Computed values

formula	symmetry	system	theory	remark	result
wurtzite zinc(II) sulfide	P6₃mc	zirconium on the zinc site (Zr_Zn), 1-in-18 replacement	r²SCAN	-	a 3.837 Å; cell parameter along the c axis 6.268 Å; average distance from the dopant site to its 4 nearest neighbors 2.534 Å; relative variation of the volume per atom 2.000 %
YZr4O9	P1	-	r²SCAN	-	a 5.196 Å; lattice parameter b 6.051 Å; cell parameter along the c axis 6.310 Å
Pt5S3Se5Te2	P3m1	Bi substituting for Se (site 5 of 5), 5% Bi	r²SCAN+D3(BJ)	-	a 3.732 Å; cell parameter along the c axis 26.30 Å; average distance from the dopant site to its 3 nearest neighbors 2.736 Å; relative variation of the volume per atom 0.088 %
orthorhombic Bi₃Pd₄SrBa₂	C222	tin on the bismuth site (Sn_Bi) (5-fold site), 1-in-9 replacement	r²SCAN	-	a 6.913 Å; lattice parameter b 6.909 Å; cell parameter along the c axis 11.42 Å; average distance from the dopant site to its 5 nearest neighbors 2.647 Å; relative variation of the volume per atom -0.615 %
CoPt3Ni4	C2	-	r²SCAN	-	a 5.225 Å; lattice parameter b 14.74 Å; cell parameter along the c axis 3.627 Å; crystallographic density D_x 14.51 g/cm3; average distance from each atom to its closest neighbor 2.541 Å; Ni–neighbour distance averaged over the 12 closest atoms 2.611 Å
monoclinic molybdenum tetrabromide (MoBr₄)	C2/m	-	r²SCAN+rVV10	-	a 12.20 Å; lattice parameter b 6.928 Å; cell parameter along the c axis 8.609 Å; crystallographic density D_x 5.077 g/cm3; average distance from each atom to its closest neighbor 2.505 Å; angle between the a and c axes of the conventional cell 131.7 degrees
B11 TiAu	P4/nmm	Re substituting for Ti, 1 in 16	r²SCAN	-	a 3.325 Å; cell parameter along the c axis 6.059 Å; average distance from the dopant site to its 14 nearest neighbors 2.976 Å; relative variation of the volume per atom -0.466 %
rhombohedral Cu₆Co	R3̄m	silver on the copper site (Ag_Cu) (site 1 of 3), 16.7% Ag substitution	GGA-PBEsol	-	a 2.583 Å; cell parameter along the c axis 43.87 Å; average distance from the dopant site to its 12 nearest neighbors 2.657 Å; relative variation of the volume per atom 8.079 %
cubic AgPtNb₆	Pm3̄	gold on the platinum site (Au_Pt), 1-in-4 replacement	r²SCAN	-	a 5.202 Å; average distance from the dopant site to its 12 nearest neighbors 2.915 Å; relative variation of the volume per atom 0.373 %
orthorhombic ZnHgSSe	P222₁	tellurium on the selenium site (Te_Se), 12.5% Te substitution	HSE	-	a 5.802 Å; lattice parameter b 5.880 Å; cell parameter along the c axis 5.804 Å; average distance from the dopant site to its 4 nearest neighbors 2.688 Å; relative variation of the volume per atom 1.370 %
trigonal Ga₂B₄As₃Sb₃	P3m1	-	r²SCAN	-	a 3.757 Å; cell parameter along the c axis 18.56 Å
eulytite (bismuth orthosilicate)	-	scandium on the bismuth site (Sc_Bi), 1-in-8 replacement	HSE	-	a 10.28 Å; average distance from the dopant site to its 3 nearest neighbors 1.990 Å; relative variation of the volume per atom -2.227 %
ceria (cerium(IV) oxide)	-	praseodymium on the cerium site (Pr_Ce), 1-in-16 replacement	GGA-PBEsol	-	a 5.396 Å; average distance from the dopant site to its 8 nearest neighbors 2.329 Å; relative variation of the volume per atom -0.103 %
orthorhombic Ga₃InAsSb₃	Pmm2	-	r²SCAN	-	a 4.328 Å; lattice parameter b 4.339 Å; cell parameter along the c axis 12.25 Å
tetragonal In₂SbSe	P4/mmm	lead on the indium site (Pb_In) (next to 2 Sb and 4 Se), 1-in-16 replacement	r²SCAN	-	a 4.240 Å; cell parameter along the c axis 5.955 Å; average distance from the dopant site to its 6 nearest neighbors 3.064 Å; relative variation of the volume per atom 0.917 %
Pb7Se4Te3	Cm	-	GGA-PBEsol	-	a 7.644 Å; lattice parameter b 4.419 Å; cell parameter along the c axis 25.38 Å
monoclinic Al₂CuZr	C2/m	titanium on the zirconium site (Ti_Zr) (16-fold site), 1-in-9 replacement	r²SCAN	-	a 9.118 Å; lattice parameter b 5.266 Å; cell parameter along the c axis 8.491 Å; average distance from the dopant site to its 16 nearest neighbors 3.057 Å; relative variation of the volume per atom -0.931 %
orthorhombic TiTa₂C₃	Pmmm	nitrogen on the carbon site (N_C) (site 2 of 4), 4.17% N substitution	r²SCAN	-	a 3.127 Å; lattice parameter b 4.415 Å; cell parameter along the c axis 9.383 Å; average distance from the dopant site to its 6 nearest neighbors 2.259 Å; relative variation of the volume per atom -0.135 %
tetragonal ZnCs₃H₅	I4/mcm	gold on the zinc site (Au_Zn), 1-in-4 replacement	r²SCAN	-	a 8.249 Å; cell parameter along the c axis 12.39 Å; average distance from the dopant site to its 4 nearest neighbors 1.721 Å; relative variation of the volume per atom 1.534 %
trigonal SnRhLu	P31m	copper on the rhodium site (Cu_Rh) (next to 6 Lu and 3 Sn), 1-in-9 replacement	r²SCAN	-	a 7.573 Å; cell parameter along the c axis 3.622 Å; average distance from the dopant site to its 9 nearest neighbors 2.926 Å; relative variation of the volume per atom -0.116 %
rhombohedral Hf₆NO	R3̄	-	r²SCAN	-	a 5.560 Å; cell parameter along the c axis 15.46 Å; crystallographic density D_x 13.25 g/cm3; average distance from each atom to its closest neighbor 2.225 Å; separation of the closest pair of atoms 2.221 Å
tetragonal Ti₄O₅	I4/m	cadmium on the titanium site (Cd_Ti), 1-in-16 replacement	r²SCAN	doubtful: the cells may differ in a second way, such as a distortion that only some of them made, so their differences needn't come from the stated change	a 6.690 Å; cell parameter along the c axis 4.133 Å; relative variation of the volume per atom 2.604 %
rhombohedral ZnHg₂MgTe₄	R3m	bismuth on the tellurium site (Bi_Te) (next to 3 Hg and 1 Zn), 1-in-16 replacement	r²SCAN	-	a 4.539 Å; cell parameter along the c axis 44.93 Å; average distance from the dopant site to its 4 nearest neighbors 2.772 Å; relative variation of the volume per atom 0.279 %
hexagonal-diamond germanium	P6₃/mmc	substitutional beryllium dopant (Be_Ge), 25% Be substitution	r²SCAN	-	a 3.701 Å; cell parameter along the c axis 6.804 Å; average distance from the dopant site to its 4 nearest neighbors 2.330 Å; relative variation of the volume per atom -11.50 %
1T-platinum(IV) sulfide	P3̄m1	vanadium on the platinum site, 11.1% V substitution	r²SCAN+D3(BJ)	-	a 3.541 Å; cell parameter along the c axis 5.087 Å; average distance from the dopant site to its 6 nearest neighbors 2.399 Å; relative variation of the volume per atom -0.647 %
InCe₂	-	(112̄0) surface slab, thickness t ≈ 8 Å	GGA-PBEsol	-	a 6.557 Å; lattice parameter b 9.306 Å; average distance from each atom to its closest neighbor 3.069 Å; thickness d from the bottommost to the topmost atom 5.661 Å
Cu2CdGeTe4	I-42m	Co substituting for Cu, 1 in 8	r²SCAN	-	a 6.195 Å; cell parameter along the c axis 12.03 Å; average distance from the dopant site to its 4 nearest neighbors 2.573 Å; relative variation of the volume per atom 0.628 %
tetragonal Al₂Ag₂Sr	I4/mmm	-	r²SCAN	-	a 4.378 Å; cell parameter along the c axis 11.54 Å; crystallographic density D_x 5.364 g/cm3; average distance from each atom to its closest neighbor 2.787 Å; separation of the closest pair of atoms 2.632 Å
tetragonal YLiFr₂At₆	I4/mmm	-	r²SCAN	doubtful: the k-mesh, or the interpolation on it, may be too coarse	a 8.800 Å; cell parameter along the c axis 12.34 Å
Nb6WIr	Amm2	-	r²SCAN	-	a 4.572 Å; lattice parameter b 6.488 Å; cell parameter along the c axis 9.198 Å
tetragonal ZnIr₄Nb₅	P4/mmm	-	r²SCAN	-	a 2.860 Å; cell parameter along the c axis 19.39 Å
tetragonal BaLi₂CsBr₅	P4/mmm	rubidium on the barium site (Rb_Ba), 1-in-4 replacement	GGA-PBEsol	-	a 5.221 Å; cell parameter along the c axis 10.14 Å; average distance from the dopant site to its 8 nearest neighbors 3.394 Å; relative variation of the volume per atom 0.534 %